Calculated properties

NH2NH adsorbed on (110)-oriented Mo precovered with ethylbenzene at 1.1 × 10¹⁴ molecules/cm², 1.75 nm² cell, PhEt: ethylbenzene; RPBE//rev-vdW-DF2 (remark: the same calculation in rev-vdW-DF2 missed its lab check on clean surfaces; the clean surface's cell may differ in width); shift in adsorption energy vs. the clean surface (positive if weaker): 0.17 eV